DFT results

1. Ta5Ba2O9 in P4/mmm, tetragonal, neutral Ta vacancy defect (6-fold site), 32-atom host supercell, chemical potentials taken from the elemental phases: r²SCAN-L (remark: doubtful: it includes the strain energy of another functional's geometry) defect formation energy 4.52 eV
2. Y3Sc4InN8 in P-4m2, neutral N vacancy (site 4 of 4), 32-atom cell, from the pure elements: DFT-HSE06 (remark: doubtful: it includes the strain energy of another functional's geometry) defect formation energy 2.92 eV